Sr2TaNbO7 (space group No. 8)
functional: HSE06
theoretical Eg^dir: 5.999 eV

ZnSe (zinc selenide), (110) plane strained biaxially by +1%
functional: revPBE0
theoretical Eg^dir: 3.051 eV
experiment: unstrained ZnSe (F-43m): band gap 2.7 eV (bulk)

Cs2TlInCl4 (space group No. 10)
functional: DD-r²SCANH
theoretical Eg^dir: 5.280 eV

BiIn2SbTe6 (space group No. 8)
functional: rVV10
mean atomic volume: 33.9 Å3/atom

RbK3Cu4O4 (space group No. 44)
functional: PBEsol
VRH shear modulus G: 7.44 GPa
Young's modulus (Voigt–Reuss–Hill average): 20.50 GPa
frequency of the highest optical mode at Γ in the computed cell: 624.7 cm^-1
energy relative to the composition-weighted average of KCuO and RbCuO in their Cmcm forms: 3.991 meV/atom
Hill-averaged Poisson ratio: 0.377
longitudinal sound velocity vl (polycrystalline): 3.367 km/s

BaCuP (space group No. 187)
functional: r²SCAN
remark: without LO-TO splitting
highest phonon wavenumber at q = 0 (without LO–TO splitting): 234 cm^-1

tetragonal GeP (space group I4mm)
functional: PBEsol
single-crystal elastic constant C13: 20.85 GPa
single-crystal elastic constant C33: 157.8 GPa
single-crystal elastic constant C44: 35.71 GPa
Hill-averaged Poisson ratio: 0.221
longitudinal sound velocity vl (polycrystalline): 5.874 km/s
aggregate shear-wave velocity VS: 3.518 km/s

Nb3MoSi2Ge2 (space group No. 25)
functional: SCAN+rVV10
E_f: -0.26 eV atom⁻¹